Simulation summary

According to HSE06-D3(BJ)//r2SCAN+rVV10 with a ωB97M-V cluster correction, the reaction O-H* + WF6 → O-WF5* + HF (first ligand exchange) on β-Si3N4(0001) functionalized with 6.0 OH and 6.0 NH per square nanometer (cell area 1.50 nm²) (remark: r2SCAN+rVV10 missed its lab check on barriers; a lower path may exist) has an E(TS) − E(separated reactants) of 0.62 eV and an activation barrier for the reverse reaction, starting from the adsorbed products of 0.93 eV.
At the rev-vdW-DF2//r2SCAN+rVV10 level, the reaction O-H* + Co(iPr-amd)2 → O-Co(iPr-amd)* + HiPr-amd (first ligand exchange; iPr-amd = N,N'-diisopropylacetamidinato) on alpha-cristobalite SiO2 (101) surface, single silanol coverage 4.9 /nm² (1.63 nm² supercell) (remark: r2SCAN+rVV10 missed its lab check on barriers; a spin crossing wasn't calculated) shows an apparent barrier referenced to separated reactants of -0.78 eV, an Ea,rev (from adsorbed products) of 0.82 eV and an Ea,overall incl. desorption (largest energy increase from any state to a later one) of 1.31 eV.